Calculated properties

Formula; Symmetry; System; Method; Remark; Result
La2Au4Zn2AlGa; C222; -; SOGGA; -; computed band gap 0.00 eV
L11 PtCu; R-3m; Mg substituting for Cu, 1 in 16; SOGGA; -; density of states within about 0.4 eV of the Fermi level 0.495 states/eV per atom
Ga6PAs2Sb3; Cm; neutral Sb-on-As antisite (site 2 of 2), 36-atom cell, from the pure elements; PBEsol; -; formation energy 0.51 eV
CdAs2; P21/c; (001) surface, 12.3 Å film; r2SCAN; -; electron affinity 4.79 eV
HfNi2Ru4Zn; Amm2; -; PBEsol; -; volume 13.5 Å³ per atom
ordered Sn0.5Ge0.25Si0.25; P-3m1; -; HSE06; -; density of states within about 0.2 eV of the Fermi level 0.153 states/eV per atom
Rb2NaErF6; Fm-3m; Lu substituting for Er, 1 in 4; PBEsol+SOC; doubtful; "net spin moment of the cell 8.607 μB; largest spin moment on one atom 2.782 μB; largest orbital moment on one atom, in size 4.405 μB"
W2TiMoS8; Pmm2; neutral hydrogen interstitial defect, 24-atom simulation cell, with respect to the elemental phases; rev-vdW-DF2; doubtful: it includes the strain energy of another functional's geometry; formation energy -0.08 eV
W3ReSe8; Imm2; sulfur at the selenium position (site 4 of 4), 1-in-16 replacement; r2SCAN+rVV10; -; density of states within about 0.4 eV of the Fermi level 0.168 states/eV per atom
TaRh; P4/mmm; (101) facet, 4.6 Å thick film; HISS+SOC; -; density of states within about 0.2 eV of the Fermi level 0.877 states/eV per atom
Cu3PSe4; P-43m; -; HSE06; -; density of states within about 0.4 eV of the Fermi level 0.155 states/eV per atom
Au3Ag2; P4/m; -; r2SCAN; -; "lattice constant a 6.486 Å; lattice constant c 4.132 Å"